{"formula": "LaMg2Pd2Sn2", "sg": "R-3m", "xc": "r²SCAN", "real part of the dielectric function at 633 nm": 2.5, "imaginary permittivity ε″ at 633 nm": 9.6}
{"formula": "La2AgZn5", "sg": "Cmcm", "xc": "r²SCAN", "real part of the dielectric function at 633 nm": -7.0, "imaginary permittivity ε″ at 633 nm": 17}
{"formula": "Sc6Sb5Te", "sg": "C2/m", "xc": "r2SCAN+rVV10", "real part of the dielectric function at 633 nm": 9.9, "imaginary permittivity ε″ at 633 nm": 14}
{"formula": "NaAgCu2Se2", "sg": "P-3m1", "xc": "r²SCAN", "real part of the dielectric function at 633 nm": 9.3, "imaginary permittivity ε″ at 633 nm": 2.6}
{"formula": "In5Sn", "sg": "C2/m", "xc": "r²SCAN", "real part of the dielectric function at 633 nm": -35, "imaginary permittivity ε″ at 633 nm": 30}
{"formula": "La2Ir5Ga4", "sg": "Fmmm", "xc": "r²SCAN", "real part of the dielectric function at 633 nm": -0.20, "imaginary permittivity ε″ at 633 nm": 13}
{"formula": "Ca3BiTe4", "sg": "I4/mmm", "xc": "r2SCAN+rVV10", "real part of the dielectric function at 633 nm": 3.6, "imaginary permittivity ε″ at 633 nm": 0.30}
{"formula": "Hf4Ru5Sn", "sg": "P4/mmm", "xc": "r²SCAN", "real part of the dielectric function at 633 nm": 9.2, "imaginary permittivity ε″ at 633 nm": 21}
{"formula": "Pd2AuTe3", "sg": "P-3m1", "xc": "r²SCAN", "real part of the dielectric function at 633 nm": -12, "imaginary permittivity ε″ at 633 nm": 30}
{"formula": "La2Au3Ga", "sg": "Pmm2", "xc": "r²SCAN", "real part of the dielectric function at 633 nm": -6.6, "imaginary permittivity ε″ at 633 nm": 12}
{"formula": "Nb3Cu3C", "sg": "Fd-3m", "xc": "r²SCAN", "real part of the dielectric function at 633 nm": 1.2, "imaginary permittivity ε″ at 633 nm": 21}
{"formula": "Ni4Rh4Zn", "sg": "I4/mmm", "xc": "r²SCAN", "real part of the dielectric function at 633 nm": -19, "imaginary permittivity ε″ at 633 nm": 28}